Within PET-MAD-S 1.6 (machine-learned potential), Mg<sub>5</sub>ZnS<sub>4</sub>TeSe [No. 6] is found to have an atomic volume of 24 Å^3/atom.
Ti<sub>2</sub>Sn [No. 194] was studied in DFT-LDA, where its density of states N(E) averaged over approximately E<sub>F</sub> ± 0.2 eV equals 0.592 states/eV per atom.
Hf3TaCu4 [P4/mmm] was studied in GGA-PBEsol, where its ΔH<sub>f</sub> equals 0.0 eV/atom.
Within DFT-LDA, MoRuIrO<sub>6</sub> [No. 156] ((0001) plane strained biaxially by -2.4%) is found to have a density of states N(E) averaged over approximately E<sub>F</sub> ± 0.2 eV of 0.476 states/eV per atom, a spin polarisation near the Fermi level of -30.30 % and a maximum local spin moment of 1.438 μB.
MgRh4Al3 [Cmmm] (+1% biaxial strain in the (001) plane) was studied in PET-OMAD-S (machine-learned potential), where its atomic volume equals 14 Å^3/atom.
Ir<sub>2</sub>PtAl<sub>3</sub> [No. 65] was studied in r²SCAN, where its atomic volume equals 14 Å^3/atom.
Within r²SCAN, NaLiSc<sub>2</sub>S<sub>4</sub> [No. 156] ((0001) plane strained biaxially by -1.5%) is found to have an atomic volume of 19 Å^3/atom.
Hf<sub>3</sub>Zr<sub>3</sub>CoSb<sub>2</sub> [No. 189] was studied in HSE, where its density of states N(E) averaged over approximately E<sub>F</sub> ± 0.2 eV equals 0.475 states/eV per atom, its modulus of rigidity (Hill average) equals 84.71 GPa, its E<sub>Hill</sub> equals 209.4 GPa, its elastic modulus C<sub>11</sub> equals 239.2 GPa, its elastic modulus C<sub>12</sub> equals 88.09 GPa and its elastic modulus C<sub>13</sub> equals 78.42 GPa.
Within HSE, Ti<sub>2</sub>TaSn [No. 131] ((001) plane strained biaxially by +1%) is found to have a density of states N(E) averaged over approximately E<sub>F</sub> ± 0.2 eV of 1.325 states/eV per atom, an E<sub>strain</sub> of 2.477 meV/atom and a mean in-plane stress (negative in compression) of 2.075 GPa.
CdAl<sub>4</sub>P<sub>4</sub>S [No. 160] was studied in HSE, where its calculated band gap equals 2.5 eV.
Within r²SCAN, PdAuSb2 [P-3m1] is found to have a ΔH<sub>f</sub> of -0.2 eV/atom.
Experimentally, TiAl (γ, P4/mmm) has a bulk modulus of 110 GPa (298 K). Within GGA-PBEsol, gamma TiAl is found to have a bulk modulus B<sub>0</sub> of 120 GPa.
C<sub>6</sub>Cl<sub>2</sub>N<sub>2</sub>S<sub>4</sub> [No. 14] was studied in r²SCAN+D3(BJ) (remark: doubtful), where its hole effective mass m<sub>h</sub>* harmonically averaged over directions equals 3.460 m0.
Within PET-OMat-S (machine-learned potential), TiNbCo<sub>6</sub> [No. 225] is found to have a ΔH<sub>f</sub> of -0.2 eV/atom.
Within PET-OMat-S (machine-learned potential), HgZn<sub>5</sub> [No. 189] is found to have an atomic volume of 17 Å^3/atom.
Within HSE, CaMg<sub>2</sub>P<sub>2</sub> [No. 139] is found to have a ΔH<sub>f</sub> of -0.8 eV/atom.
Within HSE12, LaPtPb<sub>2</sub>Si [No. 107] (under uniaxial strain of +1.2% in the [110] direction) is found to have a density of states N(E) averaged over approximately E<sub>F</sub> ± 0.2 eV of 0.235 states/eV per atom.
Within GGA-PBEsol, Sr<sub>3</sub>MoO<sub>6</sub> [No. 12] (under 10 GPa) is found to have an atomic volume of 14 Å^3/atom.
Ti2WMoCo8 [P3m1] was studied in EAM (force field), where its atomic volume equals 13 Å^3/atom.
Na<sub>2</sub>H<sub>2</sub>Te [No. 15] was studied in GGA-PBEsol (remark: doubtful), where its m<sub>e</sub>* equals 0.32 m0.
VMo<sub>4</sub>Sn [No. 65] (under 6 GPa) was studied in r²SCAN, where its density of states N(E) averaged over approximately E<sub>F</sub> ± 0.2 eV equals 0.899 states/eV per atom.
Within GGA-PBEsol, CaTaO<sub>2</sub> [No. 12] is found to have a density of states N(E) averaged over approximately E<sub>F</sub> ± 0.4 eV of 0.278 states/eV per atom and a Γ-point frequency of the computational cell's topmost phonon branch of 484.6 cm-1.
Within r²SCAN, Mg<sub>2</sub>Nb<sub>2</sub>Sc [No. 139] is found to have a ΔH<sub>f</sub> of 0.2 eV/atom.
PPbF<sub>7</sub> [No. 2] was studied in rVV10 (remark: without LO-TO splitting), where its ω<sub>max</sub>(Γ) equals 781 cm-1.